Calculated properties

Zn₂Cd₅Te₇ (Imm2, orthorhombic) was studied in DFT-LDA, where its calculated energy band gap equals 0.64 eV.
BeMn3Te4 (P3m1) was studied in HSE (remark: not the ground state), where its calculated energy band gap equals 1.62 eV.
WPtCu (I4mm, tetragonal) was studied in HSE, where its calculated energy band gap equals 0.00 eV.
TaRuCo (P6₃/mmc, hexagonal) (uniaxial strain ∥ [0001]: -1.5%) was studied in v2-sregTM, where its calculated energy band gap equals 0.00 eV.
Within SOGGA, Nb₆AlGa (Pm3̄, cubic) is found to have a calculated energy band gap of 0.00 eV.
MoCu3 (Pmm2) was studied in HSE, where its calculated energy band gap equals 0.00 eV.
Within r²SCAN+D4, PoAlGaTe₄ (I4̄, tetragonal) is found to have a calculated energy band gap of 1.62 eV.
BTe (Fmm2, orthorhombic) was studied in GLLB-SC, where its calculated energy band gap equals 1.98 eV.
Within r²SCAN, HfSiO4 (I41/a) (on the lattice of TiSiO4) is found to have a calculated energy band gap of 5.84 eV. Experimentally, unstrained HfSiO4 (amorphous) has a band gap of 6.0 eV.
Within r²SCANh, YGa₄AlP₆ (P3m1, trigonal) is found to have a calculated energy band gap of 1.82 eV.
Within HSE, PbSnTe₂ (R3m, rhombohedral) (uniaxial strain ∥ [11̄00]: +1.2%) is found to have a calculated energy band gap of 0.71 eV.
TiNbVW (F4̄3m, cubic) (pressure: 1.5 GPa) was studied in GGA-PBEsol, where its calculated energy band gap equals 0.00 eV.